| Crystal | Symmetry | Case | Theory | Result |
|---|---|---|---|---|
| SrBaB₂S₅ | P1 | - | GGA-PBEsol | lowest Γ-point phonon frequency excluding acoustic modes (imaginary reported as negative) 55.83 1/cm; orientationally averaged electronic relative permittivity εr,∞ 4.333; static refractive index n(0) averaged over directions 2.082 |
| ZnPt₃V₂ | P4/mmm | uniaxial strain ε = +0.75% along [001] | GGA-PBEsol | lowest Γ-point phonon frequency excluding acoustic modes (imaginary reported as negative) 65.21 1/cm |
| Al₃Rh₂Mn | P4/mmm | (001)-plane biaxial strain: +0.75% | SevenNet-0 (machine-learned potential) | lowest Γ-point phonon frequency excluding acoustic modes (imaginary reported as negative) 103.6 1/cm |
| AlZnPtRu | F4̄3m | - | r2SCAN meta-GGA | lowest Γ-point phonon frequency excluding acoustic modes (imaginary reported as negative) 174.3 1/cm; electron-phonon coupling parameter 0.116; electron mean free path at 300 K 32.46 nm |